Computed values

DFT (PBEsol) gives La3Si(010) surface (Pnma, #62) a surface formation energy of 0.93 J/m^2. r2SCAN meta-GGA gives NbIrZn(10-10) surface (P-62m, #189) a surface formation energy of 2.24 J/m^2. r2SCAN meta-GGA predicts that RuAl4(100) surface (P-42_1c, #114) has a surface formation energy of 1.42 J/m^2. r2SCAN meta-GGA gives GdCu4In(211) surface (F-43m, #216) a surface formation energy of 1.55 J/m^2. DFT-LDA gives YAl3N4(10-1) surface (Cm, #8) a surface formation energy of 1.53 J/m^2. r2SCAN+rVV10 gives Pb15NiS48(101) surface (P1, #1) (spin-unpolarized) a surface formation energy of 0.25 J/m^2. r2SCAN meta-GGA predicts that KTaWO6(010) surface (Ima2, #46) has a surface formation energy of 0.92 J/m^2. r2SCAN meta-GGA predicts that Sr2Sn(210) surface (Pnma, #62) has a surface formation energy of 0.62 J/m^2. r2SCAN meta-GGA predicts that Zr4Co2N(100) surface (Fd-3m, #227) has a surface formation energy of 2.18 J/m^2. r2SCAN meta-GGA predicts that Y7Ag3(20-21) surface (P6_3mc, #186) has a surface formation energy of 1.06 J/m^2. r2SCAN meta-GGA predicts that LiPdTe(111) surface (F-43m, #216) (different surface termination) has a surface formation energy of 0.66 J/m^2. r2SCAN meta-GGA predicts that Ba3Ge5(110) surface (Cmcm, #63) has a surface formation energy of 0.56 J/m^2. r2SCAN meta-GGA gives Ti2Rh6B(111) surface (Fm-3m, #225) a surface formation energy of 2.47 J/m^2. r2SCAN+rVV10 gives LaBiOS2(001) surface (P4/nmm, #129) a surface formation energy of 0.29 J/m^2. r2SCAN meta-GGA gives the (100) surface of CaAl2Si6O16 (P1) (remark: may be polar) a surface formation energy of 1.54 J/m^2. r2SCAN meta-GGA predicts that Ti5Sn2N3(10-14) surface (R-3m, #166) has a surface formation energy of 1.37 J/m^2. r2SCAN meta-GGA predicts that SrBe8Cd7Si16As32(211) surface (I-4, #82) (remark: perhaps lowered by a distortion) has a surface formation energy of 0.68 J/m^2. r2SCAN meta-GGA gives GaIr2O6(10-10) surface (P321, #150) a surface formation energy of 1.66 J/m^2. r2SCAN meta-GGA gives the (10-1) surface of Bi11MnF36 (C2) (remark: perhaps lowered by a distortion) a surface formation energy of 0.46 J/m^2. r2SCAN meta-GGA gives Nb3Mo3SnSi(10-10) surface (R3, #146) a surface formation energy of 2.45 J/m^2. r2SCAN meta-GGA gives ScNbNi2Sn2(101) surface (I-42d, #122) (spin-unpolarized) a surface formation energy of 2.03 J/m^2. r2SCAN meta-GGA predicts that Sc2PdGe(111) surface (Fm-3m, #225) has a surface formation energy of 1.24 J/m^2. r2SCAN meta-GGA gives β-silicon triboride(120) surface a surface formation energy of 2.15 J/m^2. r2SCAN+rVV10 predicts that YSI(001) surface (Pmmn, #59) has a surface formation energy of 0.10 J/m^2.